Computed values

Crystal & Space group & System & Theory & Result \\
\hline
Hf2ZrN & Cmmm & - & HSE06 hybrid DFT & density of states within about 0.2 eV of the Fermi level 0.312 states/eV per atom; mean Fermi velocity 5.145 10⁵ m/s \\
CaIrSn & P4/nmm & -1.5% biaxial strain in the (001) plane & DFT-LDA & density of states within about 0.2 eV of the Fermi level 0.527 states/eV per atom \\